Calculated properties

| Crystal | Symmetry | System | Method | Remark | Theoretical isotropic tensile strength σ_th (first peak in true stress) [GPa] | Average engineering linear strain at the stress maximum [%] |
|---|---|---|---|---|---|---|
| TiAl | P4/mmm | L10 structure, in hydrostatic tension | RPBE | not checked against measurements | 19.0 | 16 |